Simulation summary

1. Al₂LiSbO₆ (Pmn2₁, orthorhombic): r2SCAN rigidity modulus 107.3 GPa, elastic modulus (E) 269 GPa
2. calcite-type FeBO3 (R-3c): r2SCAN rigidity modulus 102 GPa, elastic modulus (E) 260 GPa; vs experiment: shear modulus 115.1 GPa (trigonal, 298 K, Hill average of single-crystal stiffnesses, Brillouin scattering)
3. Pa₂O₅ (P6₃/mmc, hexagonal), no spin: r2SCAN+U rigidity modulus 69.5 GPa, elastic modulus (E) 187 GPa
4. EuSF (P4/nmm, tetragonal): r2SCAN rigidity modulus 40 GPa, elastic modulus (E) 104 GPa
5. HfCoZnAl4 (P4/mmm): r2SCAN rigidity modulus 87 GPa, elastic modulus (E) 212 GPa
6. IrOs₃Lu₂ (P6₃/mmc, hexagonal): r2SCAN rigidity modulus 74 GPa, elastic modulus (E) 200 GPa
7. ZnRuTcMo (P4/nmm, tetragonal): r2SCAN rigidity modulus 84 GPa, elastic modulus (E) 227 GPa
8. Li₄Rb₂Te₃ (I4/mmm, tetragonal): r2SCAN rigidity modulus 13 GPa, elastic modulus (E) 33 GPa
9. Cr₅B₃ (I4/mcm, tetragonal): r2SCAN rigidity modulus 214 GPa, elastic modulus (E) 523 GPa
10. hexagonal Y₂O₂S (P3̄m1, trigonal): r2SCAN rigidity modulus 71 GPa, elastic modulus (E) 179 GPa
11. TbAgIn (P63/mmc): r2SCAN rigidity modulus 33.1 GPa, elastic modulus (E) 85.7 GPa
12. Cs2CdFe(CN)6 (Fm-3m): r2SCAN+rVV10 rigidity modulus 11 GPa, elastic modulus (E) 31 GPa
13. CoO₂H (Pnnm, orthorhombic): r2SCAN rigidity modulus 158 GPa, elastic modulus (E) 395 GPa
14. FeBiO₃ (P2₁3, cubic): r2SCAN+U rigidity modulus 46 GPa, elastic modulus (E) 120 GPa
15. GaAuHf (P6̄m2, hexagonal): r2SCAN rigidity modulus 68 GPa, elastic modulus (E) 177 GPa
16. Cr₃RbO₈ (C2/m, monoclinic): r2SCAN+rVV10 rigidity modulus 23 GPa, elastic modulus (E) 57 GPa
17. Ni₃La₂As₄ (C222, orthorhombic): r2SCAN rigidity modulus 56 GPa
18. Re₃P (C2/m, monoclinic): PBE rigidity modulus 133 GPa, elastic modulus (E) 341 GPa
19. LuCoH4 (Cmcm): r2SCAN rigidity modulus 50 GPa, elastic modulus (E) 126 GPa
20. Al₄YGd (F4̄3m, cubic): r2SCAN rigidity modulus 69 GPa, elastic modulus (E) 162 GPa
21. La2Zr3Si4 (P21/c): r2SCAN rigidity modulus 63 GPa, elastic modulus (E) 157 GPa
22. PdSrSi (P2₁3, cubic): r2SCAN rigidity modulus 25 GPa, elastic modulus (E) 67 GPa
23. Ga₆Cu₂Co (Immm, orthorhombic): r2SCAN rigidity modulus 38 GPa, elastic modulus (E) 103 GPa
24. Os₃Ta (Pm3̄m, cubic): r2SCAN rigidity modulus 180 GPa, elastic modulus (E) 462 GPa